Computed values

formula  symmetry  theory  shear elastic modulus [GPa]  E [GPa]
Ag2BeSiTe4  I-42m, no. 121  r2SCAN  18  49
ScOsB2  Pnma, no. 62  r2SCAN  140  351
InSCl  P2_1/c, no. 14  r²SCAN+rVV10  14  37
Fe3NiP2  Pmm2, no. 25  r2SCAN  96  246
NaAs  P2_12_12_1, no. 19  r²SCAN+rVV10  11  29
LiAgO  I4/mmm, no. 139  r2SCAN  25  69
Ba5Sb3O  I4/mcm  r2SCAN  20  50
YPd2Si2  I4/mmm, no. 139  PBEsol  59  155